First-principles data

Crystal, Case, Theory, Remark, Result
ferroelectric Pca2_1 Hf0.5Zr0.5O2(001) film sandwiched between Ti-terminated TiN(111) electrodes under short-circuit conditions, "8 cation planes thick, ordered alloy, rock-salt TiN strained to fit the film, abrupt single-domain model, polarization counted from cubic fluorite, with Hf in place of all the outermost cations at its top interface", LDA on r²SCAN+rVV10 geometries, not checked against measurements, difference between the polarities in the two interfaces' mean electron barrier (polarized up minus down) 0.30 eV; energy difference between the polarities (polarized up minus down) 0.29 J/m²
short-circuited TiN(111)/wz-Al0.67Sc0.33N(0001)/TiN(111) heterostructure with each electrode terminated by its Ti plane, "8 cation planes thick, ordered alloy with zigzag chains of the rarer cation, rock-salt TiN strained to fit the film, single domain, with In in place of all the outermost cations at its top interface", r²SCAN+rVV10, not checked against measurements; the electrode is strained by up to 5.6%; an interface reacted, difference between the polarities in the two interfaces' mean electron barrier (polarized up minus down) -0.98 eV; energy difference between the polarities (polarized up minus down) -1.80 J/m²; voltage on the top electrode that makes both polarities equally stable (to first order) 0.84 V
wurtzite-phase Al0.67Sc0.33N (0001) layer between two grounded Ru (0001) contacts, "8 cation planes thick, ordered alloy with zigzag chains of the rarer cation, hcp Ru strained to fit the film, abrupt single-domain model, with 1/3 N added for each outermost cation at its top interface", TASK on r²SCAN+rVV10 geometries, not checked against measurements, difference between the polarities in the two interfaces' mean electron barrier (polarized up minus down) -0.24 eV
a shorted capacitor of polar (Pca21) Hf0.5Zr0.5O2 (001) between W(110) electrodes, "8 cation planes thick, ordered alloy, bcc W strained to fit the film, single domain, polarization counted from cubic fluorite, with Sn in place of all the outermost cations at its top interface", RPBE on r²SCAN+rVV10 geometries, not checked against measurements; an interface reacted, difference between the polarities in the two interfaces' mean electron barrier (polarized up minus down) -0.09 eV; energy difference between the polarities (polarized up minus down) -0.60 J/m²
MFM capacitor of tetragonal (P4mm) PbZr0.5Ti0.5O3 (001) with its TiC(001) top and bottom electrodes shorted, "16 cation planes thick, ending in (Zr,Ti)O2 below and PbO above, ordered alloy, rock-salt TiC strained to fit the film, abrupt single-domain model", LDA on r²SCAN+rVV10 geometries, "not checked against measurements; the electrode is strained by up to 7.7%; carriers spilled into the film in r2SCAN+rVV10, so barriers and fields reflect a pinned band edge, not the interface", difference between the polarities in the two interfaces' mean electron barrier (polarized up minus down) -0.29 eV
wurtzite Al0.67Sc0.33N(0001) capacitor with short-circuited Pt(111) electrodes, "8 cation planes thick, ordered alloy with zigzag chains of the rarer cation, fcc Pt strained to fit the film, abrupt single-domain model, with Ta in place of the metal of the electrode's first plane at its top interface", PBEsol on r²SCAN+rVV10 geometries, not checked against measurements; an electrode reconstructed, difference between the polarities in the two interfaces' mean electron barrier (polarized up minus down) 0.27 eV; energy difference between the polarities (polarized up minus down) 2.40 J/m²
a shorted capacitor of polar (Pca21) HfO2 (001) between Ti-ended TiN(111) electrodes, "8 cation planes thick, rock-salt TiN strained to fit the film, abrupt single-domain model, polarization counted from cubic fluorite, with 1/2 O removed and 1/2 F added for each outermost cation at its top interface", TASK on r²SCAN+rVV10 geometries, not checked against measurements, difference between the polarities in the two interfaces' mean electron barrier (polarized up minus down) -0.32 eV
a shorted capacitor of wurtzite Al0.67Sc0.33N (0001) between Mo(110) electrodes, "8 cation planes thick, ordered alloy with zigzag chains of the rarer cation, bcc Mo strained to fit the film, single domain, with Mg in place of all the outermost cations at its top interface", LDA on r²SCAN+rVV10 geometries, not checked against measurements; an interface reacted, difference between the polarities in the two interfaces' mean electron barrier (polarized up minus down) -0.52 eV; energy difference between the polarities (polarized up minus down) 0.82 J/m²